Calculated properties

[DFT (PBEsol)] AlCoNiAg in Pmmm, orthorhombic: DOS within ~0.4 eV of EF = 0.930 states/eV per atom, spin polarization P close to the Fermi level = -53.42 %, largest on-site spin moment = 0.902 μB
[BEEF-vdW] BaIr in P63/mmc, hexagonal, (11-20)-oriented surface, 5.3 Å thick: vacuum work function = 2.2 eV
[HSE06 hybrid DFT] SrCa2Zn3 in P4/mmm, tetragonal, (110)-oriented surface, 10.4 Å thick: calculated energy gap = 0.0 eV
[BEEF-vdW] Ba4TeI4 in C2/m, monoclinic, (001)-oriented surface, 10.3 Å thick: vacuum work function = 2.8 eV